Relaxed structures from a DFT study of F at the Σ9 (114)[1-10] symmetric tilt grain boundary in bcc W

They can include metastable forms and reference structures, such as a clean host or a free molecule. Learned potentials proposed many of the starting structures, and made any amorphous part.

A bicrystal and its third vector (FW136), relaxed in r2SCAN:
137
Lattice="8.9633 0 0.0027 0 9.507 0.0061 0.0078 0.0169 26.1473" pbc="T T T"
W 3.363 2.414 0.053
W 7.842 2.413 0.058
W 1.121 7.173 0.053
W 5.603 7.176 0.054
W 1.121 4.505 0.345
W 5.603 4.506 0.329
W 7.845 9.258 0.342
W 3.361 9.258 0.351
W 1.121 1.887 1.448
W 5.603 1.886 1.449
W 3.362 6.641 1.447
W 7.843 6.64 1.447
W 3.361 4.041 2.113
W 7.843 4.044 2.114
W 1.12 8.795 2.119
W 5.603 8.796 2.118
W 3.361 1.348 2.863
W 7.843 1.349 2.868
W 1.121 6.1 2.856
W 5.601 6.101 2.86
W 1.12 3.479 3.604
W 5.601 3.481 3.601
W 3.36 8.234 3.603
W 7.843 8.234 3.604
W 1.12 0.82 4.367
W 5.601 0.82 4.367
W 3.361 5.573 4.364
W 7.843 5.572 4.365
W 3.359 2.942 5.094
W 7.842 2.945 5.093
W 1.121 7.697 5.095
W 5.601 7.698 5.092
W 3.36 0.305 5.846
W 7.844 0.304 5.845
W 1.118 5.059 5.838
W 5.602 5.057 5.84
W 1.118 2.419 6.603
W 5.604 2.419 6.594
W 3.359 7.172 6.592
W 7.844 7.176 6.594
W 3.36 4.528 7.339
W 7.845 4.531 7.348
W 1.12 9.288 7.346
W 5.6 9.283 7.34
W 3.359 1.9 8.084
W 7.845 1.902 8.075
W 1.122 6.655 8.078
W 5.602 6.652 8.074
W 1.125 4.022 8.82
W 5.598 4.021 8.817
W 3.361 8.774 8.825
W 7.838 8.769 8.821
W 1.118 1.36 9.616
W 5.59 1.362 9.584
W 3.364 6.11 9.577
W 7.842 6.099 9.569
W 3.363 3.496 10.349
W 5.612 8.239 10.34
W 7.842 3.498 10.355
W 1.119 8.23 10.355
W 3.388 0.793 10.991
W 7.793 0.81 11.018
W 1.13 5.546 11.032
W 5.605 5.54 11.02
W 5.6 2.984 11.749
W 3.392 7.644 11.72
W 7.828 7.672 11.747
W 1.13 3.013 11.758
W 0.387 0.194 13.145
F 2.51 0.42 13.136
W 3.444 2.408 13.14
W 7.871 2.413 13.136
W 1.152 7.095 13.123
W 5.607 7.096 13.117
W 5.821 0.24 13.378
W 3.383 5.004 13.447
W 7.856 5.088 13.496
W 5.612 2.917 14.537
W 3.397 7.619 14.538
W 7.847 7.63 14.549
W 1.143 2.943 14.554
W 1.135 5.497 15.22
W 5.617 5.5 15.231
W 3.402 0.76 15.27
W 7.823 0.776 15.268
W 1.141 8.201 15.938
W 3.377 3.439 15.969
W 7.858 3.445 15.97
W 5.624 8.191 15.954
W 1.134 1.311 16.697
W 5.608 1.306 16.704
W 3.377 6.065 16.7
W 7.856 6.056 16.72
W 1.14 3.972 17.478
W 5.615 3.967 17.47
W 3.377 8.723 17.463
W 7.856 8.712 17.479
W 3.376 1.846 18.205
W 7.863 1.85 18.216
W 1.139 6.601 18.193
W 5.615 6.598 18.2
W 1.138 9.237 18.942
W 5.617 9.235 18.946
W 3.377 4.483 18.953
W 7.86 4.486 18.953
W 1.133 2.37 19.699
W 5.621 2.37 19.701
W 3.377 7.122 19.7
W 7.859 7.125 19.702
W 3.377 0.258 20.448
W 1.135 5.013 20.445
W 5.618 5.012 20.447
W 7.859 0.257 20.45
W 3.377 2.893 21.186
W 7.857 2.892 21.194
W 1.137 7.644 21.185
W 5.618 7.644 21.186
W 1.137 0.769 21.923
W 5.617 0.768 21.923
W 3.378 5.522 21.925
W 7.859 5.522 21.927
W 1.137 3.433 22.693
W 5.618 3.432 22.693
W 3.377 8.186 22.69
W 7.859 8.186 22.689
W 3.377 1.297 23.457
W 7.859 1.297 23.455
W 1.137 6.052 23.45
W 5.618 6.052 23.452
W 3.377 4.008 24.132
W 7.859 4.009 24.139
W 1.136 8.762 24.128
W 5.619 8.76 24.127
W 1.137 1.835 24.842
W 5.618 1.83 24.841
W 3.377 6.59 24.842
W 7.86 6.589 24.844

A bicrystal and its third vector (FW68), relaxed in r2SCAN:
69
Lattice="6.7224 -4.7535 0.0027 2.2408 4.7535 0.0063 0.0264 0.0223 26.1945" pbc="T T T"
W 5.607 -2.34 0.056
W 3.365 2.414 0.052
W 3.365 -0.252 0.343
W 7.847 -0.252 0.347
W 1.126 1.884 1.447
W 5.606 1.887 1.446
W 1.124 -0.715 2.109
W 5.607 -0.714 2.115
W 5.606 -3.409 2.855
W 3.365 1.345 2.86
W 3.363 -1.275 3.595
W 7.847 -1.278 3.607
W 1.123 0.817 4.365
W 5.606 0.817 4.362
W 5.606 -1.812 5.09
W 3.363 2.94 5.092
W 3.362 0.301 5.842
W 7.848 0.303 5.839
W 3.363 -2.338 6.585
W 7.847 -2.336 6.6
W 1.123 -0.223 7.338
W 5.604 -0.227 7.336
W 5.608 -2.857 8.061
W 3.364 1.899 8.08
W 3.365 -0.737 8.816
W 7.841 -0.739 8.815
W 1.126 1.346 9.604
W 5.591 1.354 9.57
W 5.608 -1.266 10.342
W 3.37 3.476 10.351
W 3.381 0.803 11
W 7.812 0.814 11.008
W 3.39 -1.861 11.716
W 7.835 -1.746 11.761
W 5.666 -2.338 13.148
F 2.597 0.465 13.124
W 0.46 0.231 13.154
W 3.449 2.442 13.164
W 5.761 0.303 13.571
W 3.425 -1.881 14.567
W 7.886 -1.819 14.604
W 3.429 0.768 15.307
W 7.869 0.777 15.305
W 5.663 -1.306 16.012
W 3.418 3.46 15.986
W 1.174 1.311 16.747
W 5.643 1.319 16.757
W 3.416 -0.779 17.497
W 7.896 -0.783 17.537
W 3.417 1.855 18.248
W 5.66 -2.901 18.252
W 1.178 -0.264 18.985
W 5.656 -0.262 18.999
W 3.417 -2.376 19.741
W 1.174 2.378 19.746
W 3.416 0.266 20.49
W 7.898 0.267 20.497
W 5.656 -1.854 21.236
W 3.417 2.899 21.23
W 1.177 0.776 21.969
W 5.658 0.776 21.97
W 3.417 -1.314 22.73
W 7.899 -1.315 22.739
W 5.658 -3.448 23.496
W 3.418 1.305 23.499
W 1.176 -0.738 24.169
W 5.659 -0.737 24.179
W 1.178 1.841 24.888
W 5.658 1.842 24.887
